amorphous SiO2 with 4.1 OH per nm², Mo(C6H6)2 adsorbed on a full inhibitor layer of (dimethylamino)trimethylsilane (bound by SiMe3(NMe2) + H* → SiC3H9* + C2H7N; 2.8 per nm²), less one molecule per cell,, 1.45 nm² cell, gas at 10 Pa / transition-state theory on ωB97M-V//r²SCAN+rVV10 (remark: not checked against measurements; a structure isn't fully relaxed; one patch of a glass that a learned potential made; the slab has a lower form; with estimated vibrations) / log10 of the equilibrium fractional coverage by the intact molecule, ignoring reactions (250 °C): -5.6